Simulation summary

According to PET-MAD-S 1.6 (machine-learned potential), TiRuRhIn (F-43m) has a volume per atom of 15 A^3/atom. According to PET-OMAD-S (machine-learned potential), BaO3Ta (Pm-3m) has a volume per atom of 14 A^3/atom.